Simulation summary

r2SCAN run on a-In-Ga-O (cation ratio In:Ga = 2:1), O atom (bonded to 2 In and 1 Ga; 3.56 Å from the defect) at an O vacancy holding one H (charge +1; as H on metal; the missing O was bonded to 3 In and 1 Ga; nearest metals In at 2.2 Å, In at 2.2 Å, In at 2.2 Å, Ga at 2.3 Å and Ga at 4.0 Å) (remark: such values missed their lab check; a learned potential made the glass) finished: quadrupole coupling C_Q of ¹⁷O = 4.96 MHz, field-gradient asymmetry η = 0.70
rev-vdW-DF2 run on Si(100)-(2×1), with one NH2 and one H on each dimer, and every NH2 on the same side of the row, band of the rock of CH3 bonded to C (mixed with the C-C stretch of CH3 bonded to C; the higher in wavenumber of 2 such; 2 modes per cell) at the reacting site after the step N-H* + Hf(NEtMe)4 → N-Hf(NEtMe)3* + HNEtMe, 1.2 nm² cell (remark: not checked against measurements; the product may have lower forms) finished: infrared intensity (per cell, field normal to the surface) = 4.2 km/mol
CCSD(T)//ωB97X-D3(BJ) run on the gas-phase ion-pair formation e⁻ + TiCpBr2 → TiBr2⁺ + Cp⁻ + e⁻ (remark: not checked against measurements; some of this molecule's thresholds have a large triples correction) finished: thermochemical threshold energy at 0 K = 10.47 eV
r2SCAN+rVV10 run on amorphous SiO2 with 4.1 OH/nm², band of the O-H stretch of OH bonded to Hf (the higher in wavenumber of 2 such; one mode per cell) at the reacting site after the step O-H* + O-Hf(OH)3* → (O)2Hf(OH)2* + H2O (earlier: HfCl4 binds at O-H and loses Cl as HCl, then H2O replaces the grafted group's Cl with OH, releasing HCl (three times)), 1.5 nm² cell (remark: such values missed their lab check in r2SCAN+rVV10; one small patch, and a learned potential made the glass; the product may have lower forms) finished: harmonic wavenumber = 3919 cm-1, anharmonic wavenumber (Morse estimate) = 3733 cm-1, harmonic wavenumber with D in place of H = 2857 cm-1
DD-PBE0 on HSE06 geometries run on wurtzite GaN (P63mc, #186), defect pair of an indium atom occupying a gallium lattice site and an iron atom occupying a gallium lattice site, charge +1, spin 2, about Cs symmetry, nucleus: Ga with 4 N at 1.93 to 1.96 Å, 3.22 Å from the atom with the most spin, mean of 2 alike (remark: the isotropic part lacks core polarization) finished: isotropic ⁶⁹Ga hyperfine coupling a = 11.5 MHz, axial ⁶⁹Ga hyperfine coupling b (A∥ = a + 2b) = 1.51 MHz
rev-vdW-DF2 run on rutile TiO2, clean (110) surface, ordered monolayer of the phosphonic acid C18H39O3P (R-PO(OH)2 → RPO3H* + H*, R = octadecyl, H* on a surface anion), 2.61 molecules per nm², 1 per cell (remark: sensitive to the slab's thickness) finished: number of gauche bonds in the tails = 0 per cell, mean number of bonds to the surface = 2 per molecule, mean bond length from the molecule's O to the surface's Ti = 2.04 Å
r2SCAN+rVV10 with PBEsol's Born charges and ε∞ run on Sr4Ti3O10 in the Ruddlesden-Popper structure with 2 substitutional Zr on the Ti sublattice per 2-formula-unit cell, lowest arrangement found, stress-free, space group P21/c, the ideal Ruddlesden-Popper cell's axes a ≤ b, single domain at 0 K and fixed strain (remark: this method missed its lab check; the Ruddlesden-Popper cell can't hold tilts that may lower it) finished: permittivity between fields of ±1 MV/cm (along b) = 149, polarization induced by 1 MV/cm (along b) = 13.06 μC/cm², energy density stored at 1 MV/cm (along b) = 3.86 J/cm³
r2SCAN run on NbN (P-6m2), dissolved Fe, rich limits set by the pure elements or spontaneous vacancies, ignoring other compounds (remark: this method missed its lab check) finished: equilibrium activation energy of diffusion by Nb vacancies, from its most stable site (Nb-rich) = 5.98 eV, equilibrium activation energy of diffusion by N vacancies, from its most stable site (Nb-rich) = 7.01 eV, equilibrium activation energy of diffusion by Nb vacancies, from its most stable site (N-rich) = 3.32 eV, equilibrium activation energy of diffusion by N vacancies, from its most stable site (N-rich) = 14.98 eV
r2SCAN+rVV10//rev-vdW-DF2 run on HCHO adsorbed on CO-precovered Rh(111) with 9.9 CO per nm², 1.01 nm² cell (remark: the same calculation in rev-vdW-DF2 missed its lab check on clean surfaces; the slab's lower magnetic state isn't used) finished: adsorption energy (negative if bound) = -1.05 eV, change in adsorption energy from the clean surface (positive if weaker) = 0.35 eV
PBE0-D3(BJ)//ωB97X-D3(BJ) run on gas-phase formation of GaH2(CH3) and SiH3CH3 from GaH(CH3)2 and SiH4 via ligand exchange (remark: not checked against measurements) finished: activation enthalpy at 298 K (from separated reactants, singlet path) = 99.6 kJ/mol
r2SCAN+rVV10 on rev-vdW-DF2 geometries run on pristine (111) facet of Pt, ordered monolayer of the phosphonic acid C11H23O3P (R-PO(OH)2 → RPO3H* + ½ H2, R = undec-10-enyl), 4.28 molecules per nm², 2 per cell (remark: this kind of calculation missed its lab check; such changes were mostly too negative) finished: change in work function on coating = -1.83 eV
RPBE//r2SCAN+rVV10 run on β-Si3N4(0001) with 6.0 NH2 and 6.0 NH per nm², reaction N-H* + In(acac)3 → N-In(acac)2* + Hacac (first ligand exchange), 1.50 nm² cell (remark: r2SCAN+rVV10 missed its lab check on barriers; a higher saddle may lie on the way; no saddle was found) finished: activation barrier (from the adsorbed state) = 0.38 eV, overall barrier (largest rise from any state to a later one, desorption included) = 2.23 eV
r2SCAN-D4//ωB97X-D3(BJ) run on the gas-phase abstraction IrH(CO)4 + O → Ir(CO)4 + OH (remark: the same calculation in ωB97M-V missed its lab check on activation energies; strong spin-orbit coupling is left out) finished: activation enthalpy at 298 K (from separated reactants, triplet path) = -19.7 kJ/mol
optB86b-vdW run on a parallel bilayer of MoS2 sliding from AbA BcB to AbA CaC stacking, under a vertical pressure of 4 GPa, sites lettered from the bottom, anions in capitals (remark: not checked against measurements) finished: peak interlayer shear stress = 1225 MPa
r2SCAN run on amorphous In-Ga oxide (In:Ga = 1:2), O atom (bonded to 1 In and 2 Ga; to 2 In and 2 Ga without the defect; 1.89 Å from the defect) at interstitial H (charge -1; as a hydroxyl; nearest metals Ga at 2.3 Å, Ga at 2.4 Å, Ga at 2.6 Å, Ga at 3.0 Å and In at 3.3 Å) (remark: not checked against measurements; a learned potential made the glass; metals trap two of the electrons, and in HSE06 such forms are almost never as stable as charge +1; without the cell's charged background, about 0.2 eV higher per unit of positive charge; with the core hole its sign may differ) finished: initial-state O 1s binding-energy shift (relative to its element's mean in the defect-free film) = 0.20 eV, initial-state O 1s binding-energy shift (relative to the same atom without the defect) = -0.71 eV
HISS run on O vacancy near the interface of SiO2 on strain-relaxed Si0.75Ge0.25(001), 3.1 Å into the amorphous SiO2 from interface 1, at a site bonded to 2 Si, Fermi level at the VBM of Si0.75Ge0.25, against O2 molecules (remark: one site in one model; not converged with the cell's size; not checked against measurements) finished: formation energy (charge +2) = 8.70 eV